When orthorhombic ordered Cd0.5Zn0.5Se0.5S0.5 (I2_12_12_1, No. 24) is calculated with PW91 (remark: doubtful: it includes the strain energy of another functional's geometry), the alloy formation enthalpy from the P-4m2 parent compounds CdZnS2 and CdZnSe2 is 4.135 meV/atom.